Simulation summary

With LDA, we obtain for ZrTa2Fe3 [P4/mmm] (ferromagnetic (100) planes stacked antiferromagnetically) (remark: doubtful: it includes the strain energy of another functional's geometry) an energy relative to the ferromagnetic start of 7.27 meV per Fe atom. With AM05, we obtain for Fe11Si [Cmmm] (ISPIN = 1) (remark: doubtful: it includes the strain energy of another functional's geometry) an energy relative to the ferromagnetic start of 55.24 meV per Fe atom. With LDA, we obtain for FeZn6 [Fm-3m] (no spin) (remark: doubtful: it includes the strain energy of another functional's geometry) an energy relative to the ferromagnetic start of -57.74 meV per Fe atom. With N12, we obtain for FePt5 [Cmmm] (ISPIN = 1) (remark: doubtful: it includes the strain energy of another functional's geometry) an energy relative to the ferromagnetic start of 957.9 meV per Fe atom.